Simulation summary

SrFeCr2O8 (P-3), N substituting for O (1-fold site), 1 in 24 by PBEsol → density of states N(E) averaged over approximately EF ± 0.4 eV 0.224 states/eV per atom, spin polarisation in the vicinity of the Fermi level -97.90 %, net spin magnetisation per cell 13 μB, largest single-site spin moment (m_max) 3.473 μB